Ge1 In4 Sb2 Te1 (I4̄2m), valence-band holes | HSE06 + SOC | Seebeck coefficient at 600 K (doping 1e+18 per cm³) 130 μV/K | Seebeck coefficient at 600 K (doping 1e+19 per cm³) 305 μV/K | Seebeck coefficient at 600 K (doping 1e+20 per cm³) 146 μV/K | Seebeck coefficient at 600 K (doping 1e+21 per cm³) 56 μV/K
O15 Sr5 Ta4 (P3̄m1), valence-band holes | r²SCAN + SOC | Seebeck coefficient at 600 K (doping 1e+18 per cm³) 685 μV/K | Seebeck coefficient at 600 K (doping 1e+19 per cm³) 488 μV/K | Seebeck coefficient at 600 K (doping 1e+20 per cm³) 294 μV/K | Seebeck coefficient at 600 K (doping 1e+21 per cm³) 142 μV/K
Ag4 O4 Si1 (P4₂/n), n-type carriers | r²SCAN + SOC (remark: The undoped crystal's own electrons and holes change the coefficient by 10 μV/K or more up to 10¹⁸ per cm³ at 900 K, and the second set's often at heavier doping and lower temperature too. Those values hang on the gap, and on giving electrons and holes the same relaxation time. r2SCAN usually makes a gap too narrow. HSE06 gives these bands a gap of 1.84 eV) | Seebeck coefficient at 600 K (doping 1e+18 per cm³) -564 μV/K | Seebeck coefficient at 600 K (doping 1e+19 per cm³) -367 μV/K | Seebeck coefficient at 600 K (doping 1e+20 per cm³) -180 μV/K | Seebeck coefficient at 600 K (doping 1e+21 per cm³) -54 μV/K
O4 Sn1 W1 (P2₁/c), valence-band holes | r²SCAN + SOC | Seebeck coefficient at 600 K (doping 1e+18 per cm³) 720 μV/K | Seebeck coefficient at 600 K (doping 1e+19 per cm³) 522 μV/K | Seebeck coefficient at 600 K (doping 1e+20 per cm³) 323 μV/K | Seebeck coefficient at 600 K (doping 1e+21 per cm³) 130 μV/K